When Mg2Al2S2Se3 (P-3m1) is calculated with rVV10, the E_f is -1.20 eV/atom. We ran MS-B86bl on Pb2CdSe2Te(010) (Immm) (6.1 Å thin film) and found that its CBM depth below vacuum is 3.65 eV. We ran r2SCAN+SOC on a nickel substitutional on aluminum in rhombohedral perovskite LaAlO3 (25% Ni-doped) and found that its total spin magnetic moment of the cell is 1.001 μB, its maximum local spin moment is 0.969 μB and its largest magnitude of the atomic orbital moment μL is 0.038 μB. We ran GGA-PBEsol on In2B2PAs3(010) (Cm) (3.7 Å thin film) and found that its specific surface energy is 0.29 J m-2.